LAK predicts that AlB₃N₄ (Pmm2, No. 25) has a calculated band-gap energy of 3.0 eV.